First-principles data

According to LDA, rock salt Ga0.75Sc0.25N with Y on 12.5% of the cation sites (stress-free, one quasi-random Ga30Sc12Y6N48 cell) (remark: not checked against measurements) has a lattice constant a of 4.364 Å. At the LDA level, polar o-Hf0.5Zr0.5O2 with 6.25% of the cations replaced by Ce ((001) film, -2% epitaxial strain, one Hf15Zr15Ce2O64 SQS supercell) (remark: not checked against measurements) shows a lattice constant a of 5.111 Å, a lattice constant b of 4.924 Å and a lattice constant c of 5.119 Å. At the r2SCAN+rVV10 level, Pca2₁ ZrO2 with 3.12% Sr on cation sites, compensated by vacancies on 1.56% of O sites ((111) film, +3% epitaxial strain, one Zr31SrO63 SQS supercell) (remark: not checked against measurements) shows a lattice constant a of 5.341 Å, a lattice constant b of 5.131 Å and a lattice constant c of 5.152 Å. According to r2SCAN+rVV10, zinc-blende-type GaN alloyed with Ca and Hf at cation fractions of 12.5% and 12.5%, respectively (stress-free, Ga36Ca6Hf6N48 SQS supercell, one configuration) (remark: not checked against measurements) has a lattice constant a of 4.636 Å. At the PBEsol level, wurtzite AlN doped with 41.7% Sc on the cation sites (stress-free, Al28Sc20N48 SQS supercell, one configuration) shows a lattice constant a of 3.318 Å and a lattice constant c of 4.930 Å. At the PBEsol level, hexagonal wurtzite AlN having Be on 6.25% of its cation sites and compensating vacancies on 2.08% of its N sites (stress-free, Al45Be3N47 SQS supercell, one configuration) (remark: not checked against measurements) shows a lattice constant a of 3.109 Å and a lattice constant c of 4.960 Å. According to LDA, a perovskite SrTiO3 supercell of 4 formula units with 1 Ti replaced by In and another 1 by Ta (stress-free P1 cell, most stable ordering found, pseudocubic frame with a ≤ b ≤ c) (remark: not checked against measurements) has a lattice constant a of 3.918 Å, a lattice constant b of 3.931 Å, a lattice constant c of 3.957 Å, a volume per formula unit of 60.95 Å³, a mean bond angle at the anions that join octahedra of 163.7 degrees and a largest deviation of a cell angle from 90° of 0.3 degrees. At the r2SCAN+rVV10 level, wurtzite Al0.75Sc0.25N with C and O substituting for 2.08% and 2.08% of the anions, respectively (stress-free, Al36Sc12CN46O SQS supercell, one configuration) (remark: not checked against measurements) shows a lattice constant a of 3.229 Å and a lattice constant c of 4.971 Å.